DFT results

| compound | symmetry | case | theory | remark | result |
|---|---|---|---|---|---|
| nonpolar orthorhombic Pbcn HfO2 co-doped with 3.12% Ta on the cation sublattice and 1.56% N on the anion sublattice | - | zero stress, one Hf31TaO63N special quasirandom structure (SQS) | HSE06 on r2SCAN+rVV10 geometries | not checked against measurements | offset of the highest occupied level from that of the polar Pca2_1 phase, aligned at the anions -0.02 eV; CBO with respect to the polar Pca21 phase, aligned at the anions 0.22 eV |
| initially clean Al(111) after adsorption of 14.5 Br atoms per nm² | - | surface area of 0.83 nm² per cell | r2SCAN+rVV10 | a rebuilt layer, which a real surface needn't reach | mean Bader charge before the modification, lifted surface Al bonded to 4 Br of the added atoms 0.01 e; mean Bader charge of lifted surface Al bonded to 4 Br from the added atoms, after modification 2.37 e |
| tetragonal (P42/nmc) HfO2 co-doped with 6.25 at.% Ba and 6.25 at.% Mo (cation basis) | - | zero stress, one Hf28Ba2Mo2O64 special quasirandom structure (SQS) | DFT-LDA | not checked against measurements; the tetragonal cell is distorted, and is tetragonal only on average | min(a_pc, b_pc, c_pc) 5.066 Å; intermediate pseudocubic lattice parameter 5.095 Å; largest pseudocubic lattice parameter 5.143 Å |
| amorphous InGaZnO4 of low density (5.53 g/cm³) | - | O atom (bonded to 3 In and 1 Ga; to 2 In and 1 Ga without the defect; 2.46 Å from the defect) at an O vacancy (charge 0; the missing O was bonded to 1 In and 2 Ga; nearest metals Ga at 1.5 Å, In at 1.7 Å, Ga at 2.5 Å, Zn at 3.3 Å and In at 3.4 Å) | LAK on r2SCAN geometries | such values missed their lab check; a learned potential made the glass | C_Q (e²qQ/h) of ¹⁷O -2.18 MHz |
| alpha-alumina | - | Ge-for-Al substitution (Ge_Al), RTA at 300 K, 1×10²⁰ cm⁻³ defects in the -3 charge state, Ge displaced from the lattice site on relaxation, without phonon–carrier scattering | r2SCAN + T-matrix and Boltzmann transport | this method missed its lab check on dopants that give free carriers; the defect's scattering is probably a little low; may not be converged in the phonon mesh | phonon frequency at 50% cumulative lattice thermal conductivity 3.9 THz; Λ_ph at 50% cumulative κ_ph 37 nm |
| ScAl(110) substrate with the CsCl-type structure and a thin melt-quenched SiO2 coating | - | layer areal density 40 atoms/nm², average of 2 samples, 128 Å² in-plane cell | r2SCAN meta-GGA | a learned potential made the layer; the bare face reconstructs in this cell | mean Al–O bond distance across the interface between added atoms and substrate 1.85 Å; mean Al–Si bond distance across the interface between added atoms and substrate 2.71 Å; mean Sc–O bond distance across the interface between added atoms and substrate 2.17 Å; mean Sc–Si bond distance across the interface between added atoms and substrate 2.87 Å |
| the gas-phase dissociation Rh(Me-amd)(C2H4)⁻ → Rh(C2H4)⁻ + Me-amd | - | Me-amd: N,N'-dimethylacetamidinato | ωB97M-V//ωB97X-D3(BJ) | not checked against measurements; spin-contaminated | ΔE_diss(0 K) 3.52 eV |
| wurtzite GaN | P63mc | Sb on Ga's site, charge +2, atom: N with 1 Sb at 1.99 Å and 3 Ga at 2.01 to 2.02 Å, 2.0 Å from the defect | PBEsol ΔSCF on r2SCAN geometries | such values missed their lab check | N 1s core-level binding energy shift from the defect-free crystal 1.56 eV |
| initially bare α-MoO3(010), after replacing 7.0 O per nm² by 2 F each | - | 1.29 nm² cell | HSE06//r2SCAN+rVV10 | a rebuilt layer, which a real surface needn't reach; the slab may be too thin | ΔE_vac vs. the unmodified surface (referenced to the potential deep in the slab) -1.85 eV |
| monoclinic HfO2 | P21/c | N on O's site next to S on O's site, charge +1, on the O site with 3 Hf at 2.04 to 2.14 Å, atom: Hf with 5 O at 2.06 to 2.22 Å, 1 N at 2.22 Å and 1 S at 2.42 Å, 2.2 Å from the defect | r2SCAN meta-GGA | - | ground-state Bader charge of Hf 2.51 e; Bader charge difference Δq of Hf (defective minus pristine crystal) -0.14 e |
| H3PO4-mediated Si–O bond scission in the SiO2 model cluster Si(OSiH3)2F-OSiH3 in water | - | 3 additional explicit water molecules, 1 M etchant, associative mechanism | r2SCAN-D4/SMD//B3LYP-D4 | this method missed its lab check | Gibbs free energy barrier at 25 °C (largest rise from the reactants or any preceding minimum) 55.7 kJ mol⁻¹; base-10 logarithm of the per-bond Eyring rate in s⁻¹ at 25 °C and an etchant concentration of 1 mol L⁻¹ 3.0 |
| amorphous Ga2O3 (a-Ga2O3) | - | Ga atom (neighbours O at 1.85, 1.88, 1.92 and 2.22 Å; nearest metal Ga at 3.00 Å; 1.54 Å from the defect) with the most spin in its sphere at an O vacancy (charge +1; the missing O was bonded to 3 Ga; nearest metals Ga at 1.5 Å, Ga at 1.8 Å, Ga at 2.3 Å, Ga at 3.2 Å and Ga at 3.3 Å) | r2SCAN meta-GGA | not checked against measurements; a learned potential made the glass; this method's Ga and In couplings were 30 to 70% too small in two measured radicals; the isotropic part lacks core polarization; this form is never the stable one in HSE06 | isotropic average Tr(A)/3 of the ⁶⁹Ga hyperfine tensor 1148 MHz; smallest-magnitude principal value of the ⁶⁹Ga hyperfine tensor 1097 MHz; principal ⁶⁹Ga hyperfine coupling constant of intermediate magnitude 1100 MHz; ⁶⁹Ga hyperfine coupling A_zz (largest-magnitude principal value) 1247 MHz |
| gas-phase oxidative addition Ir(MeCp) + HI → IrH(MeCp)I | - | - | r2SCAN-D4//ωB97X-D3(BJ) | the same calculation in ωB97M-V missed its lab check on transition metals' reaction enthalpies; strong spin-orbit coupling is left out | ΔH_rxn at 298 K -387.5 kJ mol⁻¹ |
| wurtzite aluminum nitride | P6_3mc, #186 | W-for-Al substitution (W_Al), q = +3, defect density 1×10²⁰ cm⁻³, without phonon-carrier scattering | PBEsol (partly with r2SCAN force constants) + T-matrix and Boltzmann transport | the same calculation in r2SCAN missed its lab check on dopants that give free carriers | average phonon-defect scattering rate at 2 THz due to the mass difference only 9.1 ns⁻¹; average phonon-defect scattering rate at 3 THz due to the mass difference only 190 ns⁻¹; average phonon-defect scattering rate at 4 THz due to the mass difference only 420 ns⁻¹; average phonon-defect scattering rate at 6 THz due to the mass difference only 72 ns⁻¹; average phonon-defect scattering rate at 8 THz due to the mass difference only 65 ns⁻¹; average phonon-defect scattering rate at 12 THz due to the mass difference only 72 ns⁻¹ |
| tantalum hemicarbide | P-3m1, #164 | H interstitial (H_i), H at its preferred site, with 4 Ta in its coordination shell | r2SCAN meta-GGA | rough, from a coarse k-mesh | V_rel 2.0 Å3 |
| bare Ir(111) | - | C atom (bonded to 3 H and C) of intact adsorbed EtOH, coverage 0.98 per nm² | r2SCAN on r2SCAN+rVV10 geometries | - | ground-state Bader charge of C 0.02 e; final-state Bader charge of C, including the core-hole charge -1.12 e; screening electrons gained by the adsorbate with the core hole (Bader count, which overstates charge transfer) 0.30 |